Calculated properties

## Al4CN2O [I-42m, #121], P-for-C substitution, on 1 of 5 sublattice sites
r2SCAN meta-GGA results
lattice parameter a: 4.435 Å
unit-cell parameter c: 9.046 Å
mean distance between the dopant and its 4 nearest neighbours: 2.223 Å
ΔV/V (per-atom volumes): 3.015 %

## α-PbO2 [Pbcn], Ni substituting for Pb, 1 in 8
r2SCAN meta-GGA results
lattice parameter a: 4.946 Å
lattice parameter b: 5.847 Å
unit-cell parameter c: 5.378 Å
mean distance between the dopant and its 6 nearest neighbours: 1.914 Å
ΔV/V (per-atom volumes): -5.460 %

## AuCu7 [Fm-3m, #225]
r2SCAN meta-GGA results
lattice parameter a: 7.333 Å

## Hg4Zn3Te7 [Cm, #8]
r2SCAN meta-GGA results
lattice parameter a: 7.797 Å
lattice parameter b: 4.502 Å
unit-cell parameter c: 26.00 Å